Simulation summary

optB88-vdW gives a neutral N vacancy (next to 4 Mo and 2 W) in WMoN2 [Pmc21] (32-atom cell, from the pure elements) (remark: doubtful: it includes the strain energy of another functional's geometry) an E$_{form}$ of 2.29 eV.
PBE+D3 gives the neutral tellurium self-interstitial in ordered In$_{0.5}$Ga$_{0.5}$Se$_{0.75}$Te$_{0.25}$ [P3m1] (32-atom simulation cell, with respect to the elemental phases) (remark: doubtful: it includes the strain energy of another functional's geometry) an E$_{form}$ of 2.13 eV.
PET-MAD-S 1.6 (machine-learned potential) gives a neutral phosphorus monovacancy (site 4 of 4) in Cu$_4$SnP$_{10}$ [R3m] (30-atom simulation cell, with respect to the elemental phases) an E$_{form}$ of 1.97 eV.
vdW-DF-C09 gives a neutral germanium monovacancy (site 3 of 3) in ordered Ge$_{0.375}$Si$_{0.625}$ [Pmm2] (supercell size: 32 atoms, chemical potential limit: Ge-rich) (remark: doubtful: it includes the strain energy of another functional's geometry) an E$_{form}$ of 2.93 eV.
r²SCAN+rVV10 predicts that a neutral bismuth monovacancy in R-phase BiFeO$_3$ (40-atom simulation cell, with respect to the elemental phases) (remark: doubtful: it includes the strain energy of another functional's geometry) has an E$_{form}$ of 4.65 eV.
r2SCAN gives a neutral silver monovacancy (next to 10 Ag and 2 Li) in LiAg$_2$ [P2/m] (supercell size: 24 atoms, chemical potential limit: Li-rich) (remark: doubtful: it includes the strain energy of another functional's geometry) an E$_{form}$ of 0.52 eV.
PBE+D3(BJ) predicts that a neutral S vacancy (next to 3 Ti) in TiSnS4 [P-3m1] (24-atom cell, from the pure elements) has an E$_{form}$ of 2.57 eV.
MS2 gives a neutral copper interstitial defect in ordered Si$_{0.5}$Ge$_{0.5}$ [P3m1] (supercell size: 32 atoms, chemical potential limit: Ge-rich) (remark: doubtful: it includes the strain energy of another functional's geometry) an E$_{form}$ of 1.85 eV.